Calculated properties

Q: What does DFT-r2SCAN give for In at the Σ17 (530)[001] symmetric tilt grain boundary in bcc Mo (substituting for Mo 3.0 Å from the boundary plane, one solute atom per 0.87 nm²) (remark: this method missed its lab check)?
A: The solute binding energy relative to a substitutional site in bulk Mo, negative if bound is -0.66 eV.